Simulation summary

According to LAK with a full core hole on r²SCAN geometries, an O atom (of a hydroxyl; neighbours Ga at 1.86 Å (which has 4 O), Zn at 2.04 Å (4 O), Zn at 2.48 Å (5 O); H at 0.985 Å; 0.99 Å from the defect) at interstitial H (charge +1; as a hydroxyl; nearest metals Zn at 2.3 Å, Ga at 2.5 Å, Zn at 2.6 Å, Ga at 2.7 Å and Zn at 3.4 Å) in amorphous InGaZnO4 (1 eV broadening, energy scale calibrated to ZnO's measured peak) (remark: such values missed their lab check; a learned potential made the glass) has an O K-edge absorption onset at a cross section of 0.25 Mb of 533.95 eV, a centre of gravity of the oxygen K-edge X-ray absorption spectrum over 528–548 eV of 539.68 eV, a position of the 1st of 2 absorption peaks at the O K edge of 536.3 eV and an energy of the 2nd of 2 peaks in the O K-edge XANES of 538.9 eV.
According to DFT (r2SCAN), an O atom (bonded to 2 In and 1 Ga at 1.81 to 2.15 Å) (the lower in coupling of 2 such) in In-Ga-Zn oxide (amorphous, 3:2:1 metal atomic ratio) (defect-free quenched configuration #1) (remark: such values missed their lab check; a learned potential made the glass) has a NQCC C_Q for ¹⁷O of 4.12 MHz and an asymmetry ηQ of the quadrupole coupling tensor of 0.45.
According to HSE06 on r²SCAN+rVV10 geometries, La_Hf–V_O complex at the 180° (010) domain wall in orthorhombic Pca2_1 HfO₂ (wall propagation by O passage through the cation plane, tetragonal mode flipped with zero polar-layer shift (local Pbca stacking), total defect charge +1, sites (0, 0, 0) and (-0.25, -0.25, -0.25) of the nonpolar prototype cell, 3-fold O site, areal pair density 1/(53 Å²)) (remark: not checked against measurements; the defect changes its form as the wall passes; a layer can be half reversed, so the wall's places are only nominal; uncorrected for its images' field, which can attract the wall) has an Eb (wall step through the defect, easier direction) of 0.774 eV, a barrier to the wall stepping through the defect in the less favourable direction of 1.967 eV, an overall energy barrier for the domain wall to pass the defect, easier direction of 1.051 eV and an overall barrier to wall passage through the defect, higher-barrier direction of 2.203 eV.
According to DFT (r2SCAN), a Zn atom (bonded to 4 O; 3.26 Å from the defect) at interstitial H (charge -1; as H on metal; nearest metals Zn at 1.6 Å, In at 1.9 Å, In at 3.0 Å, Zn at 3.3 Å and Zn at 3.3 Å) in amorphous In-Ga-Zn oxide (In:Ga:Zn = 2:2:1) (remark: not checked against measurements; a learned potential made the glass; usually not the lowest form at this charge; includes a lasting rearrangement of the glass; without the cell's charged background, about 0.2 eV higher per unit of positive charge; with the core hole its sign may differ) has an initial-state chemical shift of the Zn 1s binding energy from its mean in the defect-free film of -0.15 eV and an initial-state Zn 1s core-level shift (CLS) from the same atom's binding energy in the pristine structure of -0.70 eV.